Calculated properties

BaAuSn in P63/mmc / PBEsol+D3(BJ) (remark: doubtful: it includes the strain energy of another functional's geometry) / ΔH_f: -0.7 eV atom⁻¹